Task: estimate the PBEsol result for KNCO in R3m.
Answer: softest optical mode frequency at q = 0 (negative if unstable) 116.0 cm⁻¹, mean clamped-ion dielectric constant 2.078, zero-frequency electronic refractive index (directional average) 1.442 and birefringence Δn (n_e − n_o) 0.232

Q: What does MACE-MPA-0 (machine-learned potential) give for TiW₆Al in #123?
A: The ΔE_f is 0.00 eV atom⁻¹.

Task: estimate the rev-vdW-DF2 result for TiMo3Se5Te3 in Cm (+0.75% biaxial strain in the (100) plane).
Answer: computed bandgap energy 0.00 eV

Q: What does AM05 give for PtCuNi in #156 (remark: doubtful)?
A: The magnetization M is 0.17 μB/atom.

Q: What does HSE06 give for La₅As₄Bi in #139?
A: The computed bandgap energy is 0.00 eV.

Q: What does MACE-MPA-0 (machine-learned potential) give for MgY₅Mn₃Ni₃ in #44?
A: The ΔE_f is 0.00 eV atom⁻¹.

Q: What does LDA give for HgF in #225 (remark: doubtful: it includes the strain energy of another functional's geometry)?
A: The ΔE_f is -0.92 eV atom⁻¹.
Experiment gives Hg2F2 (I4/mmm) a formation enthalpy of -485 kJ/mol (298 K).

Q: What does PBEsol give for Mn₃Pt₂Fe₃ in #166 (remark: not the ground state)?
A: The density of states within about 0.2 eV of the Fermi energy is 1.055 states/eV per atom, the degree of spin polarisation around E_F is 6.92 % and the maximum site-projected spin moment is 3.099 μ_B.